Calculated properties

SiC (P63mc), V on Si's site at the triple Shockley stacking fault (5,3) on (0001), 4H polytype, Zhdanov numbers counted towards the Si face, charge +1, relative to its cubic site in the bulk on the polar fault's lower-energy side by HSE06 on r2SCAN geometries (VASP) (remark: not checked against measurements; uncertain by about 0.01 eV from the potential step across the fault) -> segregation energy E_seg (negative if favorable) in locally cubic stacking, 0.9 Å from the fault center on the anion-face side 0.135 eV, site energy at 1.6 Å from the fault center toward the cation face (hexagonal stacking) 0.174 eV, segregation energy E_seg (negative if favorable) in locally cubic stacking, 3.5 Å from the fault center on the anion-face side 0.071 eV
neutral Y atom interacting with a neutral In atom in vacuum, most stable electronic state found, E = 0 for the dissociated atoms by scalar-relativistic CCSD(T) (remark: not checked against measurements; less sure, as one determinant describes the pair poorly) -> two-body interaction energy at 2.2 Å separation 2.009 eV, two-body interaction energy at 2.4 Å separation 0.164 eV, two-body interaction energy at 2.6 Å separation -0.736 eV
wurtzite Al₀.₇₅Sc₀.₂₅N in which Hf replaces 8.33% of the cations and C replaces 8.33% of the anions, zero pressure, one Al₃₂Sc₁₂Hf₄C₄N₄₄ SQS by r2SCAN+rVV10 -> mean BEC of Al perpendicular to c 2.65 e, mean Z*_33 of Al (3 ∥ c) 2.73 e, mean BEC of Hf perpendicular to c 3.40 e, mean Z*_33 of Hf (3 ∥ c) 4.51 e, mean BEC of Sc perpendicular to c 3.02 e, mean Z*_33 of Sc (3 ∥ c) 3.42 e
cubic cobalt disilicide (No. 225), germanium-for-cobalt substitution by LAK + defect scattering theory (remark: not checked against measurements) -> Δρ_0/c in the dilute limit 5.95 μΩ cm per at.%
IrCl(CO)₃* + AlH₃* → Ir(CO)₃* + AlH₃Cl* on Ir(111) by harmonic transition-state theory on r2SCAN+rVV10//rev-vdW-DF2 (remark: the same calculation in rev-vdW-DF2 missed its lab check on barriers; a bond is so stretched that an adsorbate may be little more than its pieces; the barrier may be far too high, as the path may not begin at the reactant's lowest pose; no saddle, as the path falls straight to the products) -> log10 k_fwd (s⁻¹ per site, unit coverages) at 200 °C 4.6, log10 k_fwd (s⁻¹ per site, unit coverages) at 300 °C 6.0, log10 k_fwd (s⁻¹ per site, unit coverages) at 400 °C 7.0, log10 of the reverse reaction rate per site in s⁻¹ at unit coverages and 300 °C -5.6
HBr on aminated monoclinic-phase HfO₂(001), 3.8 μ₂-NH₂ and 3.8 μ₂-OH per nm², intact molecule, surface coverage 0.95 nm^-2 by r2SCAN+rVV10 (remark: the surface is metastable, as it has a lower form; at best metastable, as a reacted form is lower in r2SCAN+rVV10) -> Q_Bader(adsorbate), net 0.02 e, vacuum-level change caused by the adsorbate -0.17 eV
zincblende aluminium phosphide (No. 216), hydrogen-for-phosphorus substitution by r2SCAN with HSE06 band edges (remark: a charge may not be stable) -> (0/-) charge transition level above the VBM 2.23 eV, (0/-) charge transition level below the CBM 0.06 eV
free-standing Hf₀.₅Zr₀.₅O₂ slab (parent phase: monoclinic P21/c, orientation: (001), cation layers: 6), alternating Hf and Zr planes, 2 NH₃ adsorbed per 27 Å² cell on each surface by HSE06 on r2SCAN+rVV10 geometries (remark: not checked against measurements; sensitive to the arrangement of H; the k-mesh can miss a band edge) -> ionisation energy I measured to the upper of the slab's two vacuum levels 5.03 eV, ionization energy of the surface with the lower vacuum level 4.85 eV
the gas-phase dissociative ionization e⁻ + Ga(OH2) → Ga⁺ + H2O + 2 e⁻ by B2GP-PLYP-D3(BJ)//ωB97X-D3(BJ) (remark: not checked against measurements) -> thermochemical threshold E_th(0 K) 6.14 eV
F on O's site in amorphous In-Ga-Zn oxide (In:Ga:Zn = 1:4:1), charge -1, as a fluoride ion, with two electrons trapped near it, with F bonded to Ga at 1.91 Å, In at 2.43 Å by r²SCAN (remark: a learned potential made the glass) -> highest harmonic wavenumber of the defect with the host atoms frozen 399 cm^-1, Bader charge on that F atom -0.81 e
neutral Be atom interacting with a neutral Al atom in vacuum, screened-to-unscreened ratio of the internuclear potential, for the lowest state found by scalar-relativistic r2SCAN (remark: not checked against measurements) -> screening function at r = 1.2 Å 0.0186, screening function at r = 1.3 Å 0.0142, screening function at r = 1.4 Å 0.0104, screening function at r = 1.5 Å 0.00710, screening function at r = 1.6 Å 0.00445, screening function at r = 1.8 Å 0.000957
polar orthorhombic Hf₀.₅Zr₀.₅O₂ (S.G. 29, Pca21), 3.12% O site vacancies, uncompensated, unstressed, one Hf₁₆Zr₁₆O₆₂ SQS, +P to −P along the lowest unconstrained path located, 32 f.u. switched by r2SCAN+rVV10 (remark: not checked against measurements; a path that begins at a vacancy wasn't tried) -> switching barrier E_b 52.1 meV per formula unit
scandium-doped zinc blende AlN, 8.33 at.% on the cation sublattice, zero pressure, one Al₄₄Sc₄N₄₈ SQS by LDA (remark: not checked against measurements) -> energy referenced to the wurtzite polymorph 57.0 meV per formula unit
electron-induced ion-pair dissociation of gaseous ZnCl₂(PH₃) into PH₃⁺ and ZnCl₂⁻ by ωB97M-V//ωB97X-D3(BJ) (remark: not checked against measurements) -> thermochemical threshold E_th(0 K) 9.12 eV
transition state for the gas-phase addition reaction MoO₂I₂ + NH₃ → Mo(NH₂O)(OH)I₂, triplet-state reaction, step 2 out of 2 by ωB97X-D3(BJ) -> imaginary frequency magnitude 420 cm^-1, sum of Hirshfeld atomic charges Σq over the fragment from reactant 1 -0.48 e, spin density summed over the first reactant's atoms 1.94
gas-phase dissociative electron attachment e⁻ + InMeBr → InBr⁻ + CH3 by CCSD(T)//ωB97X-D3(BJ) (remark: not checked against measurements) -> thermochemical threshold E_th(0 K) 0.01 eV